Formula, Space group, Theory, Result
Al7P3As3Sb, "R3m, #160", GGA-PBEsol, c44 34.43 GPa; Poisson's ratio (Voigt–Reuss–Hill average) 0.272; empirically estimated Vickers hardness 6.008 GPa; longitudinal wave speed c_L in a polycrystal 6.208 km s⁻¹; transverse elastic wave velocity in the polycrystal 3.474 km s⁻¹; Debye temperature from elastic constants 407.1 K
La2Cu2GeSi, P4mm, PET-MAD-S 1.6 (machine-learned potential), c44 32.10 GPa; Poisson's ratio (Voigt–Reuss–Hill average) 0.247; longitudinal wave speed c_L in a polycrystal 3.964 km s⁻¹; transverse elastic wave velocity in the polycrystal 2.297 km s⁻¹; Debye temperature from elastic constants 272.9 K